Computed values

1. HfSnTi4 (space group P6/mmm, no. 191): r2SCAN with spin–orbit coupling m_orb(Ti) for M ∥ c -0.031 Bohr magnetons, m_orb(Ti) for M ∥ a -0.028 Bohr magnetons
2. PdGe (space group P63/mmc): DFT (r2SCAN) fraction of daylight transmitted by a 10-nm-thick film 29 %
3. Fe3Si4V (space group R3, no. 146): r2SCAN with spin–orbit coupling μ_orb of Fe (spins ∥ [1 −0.71 −0.41]) 0.035 Bohr magnetons, μ_orb of Fe (spins ∥ [1 0.92 0.40]) 0.034 Bohr magnetons
4. indium(III) oxide (In2O3) (space group Pnma, no. 62): HSE06 with spin–orbit coupling Seebeck tensor component Saa at 900 K without doping -815 μV K⁻¹, undoped b-axis Seebeck coefficient at 900 K -861 μV K⁻¹, Seebeck tensor component Scc at 900 K without doping -872 μV K⁻¹
5. BiMn2Se4 (space group Cmcm, no. 63): r2SCAN with spin–orbit coupling m_orb(Bi) for M ∥ c -0.016 Bohr magnetons, m_orb(Mn) for M ∥ c 0.016 Bohr magnetons, m_orb(Bi) for M ∥ a -0.029 Bohr magnetons, m_orb(Mn) for M ∥ a 0.019 Bohr magnetons
6. Ba2Ce2O5 (space group C2/m, no. 12): r2SCAN+U shifted to the HSE06 gap index of refraction at 10° to the a-axis for a wavelength of 589 nm 1.99, nb(589 nm) 2.04, principal refractive index at 589 nm (axis inclined 45° to c) 2.07
7. Ir2Ni (space group Immm, no. 71): DFT (r2SCAN) Ir quadrupolar coupling constant CQ (absolute value) 118 MHz, position of the highest-frequency peak in the iridium NQR spectrum 59.1 MHz
8. GeSe4Sn (space group P-42c, no. 112): r2SCAN+rVV10 root-mean-square displacement of tin along the c axis at 298 K 0.114 Å, rms displacement of Sn perpendicular to c at 298 K 0.115 Å, root-mean-square displacement of germanium along the c axis at 298 K 0.112 Å, rms displacement of Ge perpendicular to c at 298 K 0.118 Å, root-mean-square displacement of selenium along the c axis at 298 K 0.149 Å, rms displacement of Se perpendicular to c at 298 K 0.129 Å
9. La3Si3Cl2 (space group C2/m): HSE06 with spin–orbit coupling intrinsic Seebeck coefficient along the second most conductive axis at 600 K 31 μV K⁻¹, intrinsic Seebeck coefficient along the second most conductive axis at 900 K 15 μV K⁻¹
10. AgI4Rb (space group C2/m, no. 12): r2SCAN+rVV10 shifted to the HSE06 gap α_dir(589 nm) 4.8 per μm
11. BiInIr2Nb2 (space group I-42d, no. 122): DFT (r2SCAN) zz component of the Ir electric-field-gradient tensor in its principal axis system -12.0 ×10²¹ V/m², electric field gradient asymmetry η at the iridium nucleus 0.90
12. AsBa2 (space group Cmce, no. 64): r2SCAN+rVV10 As quadrupolar coupling constant CQ (absolute value) 20.4 MHz, position of the highest-frequency peak in the arsenic NQR spectrum 10.2 MHz
13. SiSrZn (space group P6_3/mmc, no. 194), p-type conduction: r2SCAN with spin–orbit coupling (remark: The undoped crystal's own electrons and holes change the coefficient by 10 μV/K or more up to 10²⁰ per cm³ at 300 K, up to 10²⁰ at 600 K and up to 10²¹ at 900 K, and the second set's often at heavier doping and lower temperature too. Those values, of which some even have their sign reversed, hang on the overlap, and on giving electrons and holes the same relaxation time. r2SCAN can close a real gap. HSE06 gives these bands no gap) S (900 K, doping 1e+18 cm⁻³) -7 μV K⁻¹, S (900 K, doping 1e+19 cm⁻³) -7 μV K⁻¹, S (900 K, doping 1e+20 cm⁻³) -3 μV K⁻¹
14. wurtzite-stannite Cu2ZnGeS4 (space group Pmn21), Cr on Zn's site: DD-RSH-CAM (0/1-) charge transition level above the VBM 2.21 eV, (0/1-) charge transition level below the CBM 0.10 eV
15. Cu2NiPd9 (space group P4/mmm, no. 123): DFT (r2SCAN) density of states at the Fermi energy 1.05 per eV per atom
16. Ba2O3Zn (space group C2/c, no. 15), Eu substituting for Ba, 8f site at (0.24, 0.1, 0.93), most favorable growth conditions for the defect: r2SCAN with HSE06 band edges formation energy (charge +1, Fermi level at VBM) -1.73 eV, formation energy (charge 0, Fermi level at VBM) 0.62 eV
17. AuCu4Pd4 (space group I4/mmm, no. 139): DFT (r2SCAN) zz component of the Au electric-field-gradient tensor in its principal axis system -5.15 ×10²¹ V/m², electric field gradient asymmetry η at the gold nucleus 0.00, Au quadrupolar coupling constant CQ (absolute value) 68.1 MHz, position of the highest-frequency peak in the gold NQR spectrum 34.0 MHz
18. SmIr2Si2 (space group I4/mmm): DFT (r2SCAN) zz component of the Ir electric-field-gradient tensor in its principal axis system -3.66 ×10²¹ V/m², electric field gradient asymmetry η at the iridium nucleus 0.00, Ir quadrupolar coupling constant CQ (absolute value) 72.2 MHz, position of the highest-frequency peak in the iridium NQR spectrum 36.1 MHz
19. TaVO5 (space group P21/c), interstitial H: DD-RSH-CAM (remark: further charges may be stable) (1+/0) charge transition level above the VBM 3.32 eV, (1+/0) charge transition level below the CBM 1.81 eV
20. delafossite AgO2Sc, neutral missing Sc atom, μ_Sc at the Sc-rich limit: DFT (r2SCAN) (remark: ends as Ag on Sc's site beside a vacancy of Ag) ΔEf 11.63 eV
21. Co3Ir (space group P6_3/mmc, no. 194): DFT (r2SCAN) zz component of the Ir electric-field-gradient tensor in its principal axis system 0.29 ×10²¹ V/m², electric field gradient asymmetry η at the iridium nucleus 0.00
22. IrNi8S8 (space group Fm-3m, no. 225): DFT (r2SCAN) Curie point temperature 71 K, Dsw 457 meV Å², exchange stiffness constant 2.6 pJ/m
23. amorphous zirconium-titanium-hafnium alloy (42 at.% Zr, 34 at.% Ti and 24 at.% Hf): DFT (r2SCAN) (remark: a learned potential made the glass; the density missed its lab check) mean coordination by solid-angle shells 11.953, mean bond length by solid-angle shells 3.077 Å
24. B12ClH12Rb3 (space group R-3m, no. 166), p-type conduction: HSE06 with spin–orbit coupling (remark: The holes are so heavy that they may hop rather than move in bands, which the calculation assumes) S (600 K, doping 1e+18 cm⁻³) 807 μV K⁻¹, S (600 K, doping 1e+19 cm⁻³) 608 μV K⁻¹, S (600 K, doping 1e+20 cm⁻³) 410 μV K⁻¹, S (600 K, doping 1e+21 cm⁻³) 212 μV K⁻¹